Calculated properties

iridium (Ir) (Fm-3m, #225), cleavage fracture along a (111) sheet of H_i defects, 31.27 H per nm² or 2 per primitive cell of the plane, neutral cell, cut between atomic planes 2.22 Å apart; r2SCAN+rVV10 on r2SCAN geometries (remark: not checked against measurements; the guests by themselves already part the crystal); change in unrelaxed cleavage energy per H atom with respect to the pristine crystal: -1.07 eV; ideal cleavage strength (rigid separation, estimated at the opening where the r2SCAN stress peaks): 3.00 GPa; relative change in peak traction compared with the pure crystal, estimated at the r2SCAN peak opening: -93.4 %
ruthenium metal (Ru) (P63/mmc, #194), cleavage fracture along a (0001) sheet of H_i defects, 5.26 H per nm² or 1 per 3 primitive cells of the plane, neutral cell, cut between atomic planes 2.13 Å apart; RPBE on rescaled r2SCAN geometries (remark: not checked against measurements); change in unrelaxed cleavage energy per H atom with respect to the pristine crystal: -0.99 eV; ideal cleavage strength (rigid separation, estimated at the opening where the r2SCAN stress peaks): 31.4 GPa; relative change in peak traction compared with the pure crystal, estimated at the r2SCAN peak opening: -10.2 %